Simulation summary

formula & space group & functional & result \\
\hline
Rb$_5$NpF$_9$ (rubidium neptunium fluoride) & Cmc2$_1$ & r2SCAN+U & electrons per atom (filled shells, F 2p) 5.7; band centre from the valence band top (filled shells, F 2p) -2.93 eV \\
La-Rh-Zn compound LaRh$_2$Zn$_3$ & P6/mmm & DFT (r2SCAN) & unscreened plasma energy of free electrons 4.57 eV; least unscreened plasma energy over polarisations 3.99 eV; lowest plasmon 6.33 eV; plasmonic quality −ε1/ε2 at 633 nm 0.42; sunlight absorbed by an opaque piece 38 %; daylight through a 10 nm film 29 % \\